Simulation summary

- metallic rhodium (Fm-3m), Se substituting for Rh at an intrinsic stacking fault (ISF) on (111): DFT-r2SCAN selenium Bader net charge at the nearest site to the fault plane -0.11 e, distance between selenium and its closest atom, for Se on the site nearest the fault plane 2.674 Å, Bader charge of Se far from the fault -0.11 e, Se nearest-neighbour distance far from the fault plane 2.706 Å, relaxation volume far from the fault 2.6 Å^3
- 2H-tungsten(IV) selenide, O<sub>Se</sub>, 2H polytype, at the measured lattice, charge 0, atom: Se with 3 W at 2.52 to 2.53 Å, 4.2 Å from the defect: DFT-r2SCAN Se Bader charge q (ground state) -0.55 e, Δq<sub>Bader</sub>(Se) relative to the pristine bulk 0.00 e